Calculated properties

tetragonal ordered Mg0.5Hg0.25Zn0.25Se (P4mm) was studied in PBE+D3 (remark: doubtful: it includes the strain energy of another functional's geometry), where its formation enthalpy equals -0.76 eV per atom. Within r²SCAN, MoWO6 (Amm2) (+1.6% biaxial strain in the (001) plane, other dimensions held) (remark: doubtful) is found to have a hole effective mass mh* harmonically averaged over directions of 1.664 m_0.